At the MVS level, CuGa<sub>2</sub>AsS<sub>2</sub> (I-4m2) shows a CBM effective mass of 0.20 m_e.
At the GGA-PBEsol level, K<sub>5</sub>CuAs<sub>2</sub> (R-3m) shows a CBM effective mass of 0.20 m_e.
At the vdW-DF-C09 level, ordered Mg<sub>0.125</sub>Zn<sub>0.875</sub>O (Cm) shows a CBM effective mass of 0.18 m_e.
At the r²SCAN level, HfSnO<sub>4</sub> (P-4m2) (P = 9 GPa) shows a CBM effective mass of 0.33 m_e.